Calculated properties

[r²SCAN+rVV10] LiI (Fm-3m): mean phonon frequency (Li) = 187 cm-1, mean phonon frequency (I) = 66 cm-1
[r²SCAN+U] orthorhombic magnesium ferrite (MgFe2O4) (No. 63): mean phonon frequency (Mg) = 260 cm-1, mean phonon frequency (Fe) = 251 cm-1, mean phonon frequency (O) = 429 cm-1
[r²SCAN+rVV10] Ba3Ag2S4 (C2/m): mean phonon frequency (Ag) = 73 cm-1, mean phonon frequency (Ba) = 89 cm-1, mean phonon frequency (S) = 195 cm-1
[r2SCAN] orthorhombic Gd2HfO5 (No. 62): mean phonon frequency (Gd) = 134 cm-1, mean phonon frequency (Hf) = 182 cm-1, mean phonon frequency (O) = 415 cm-1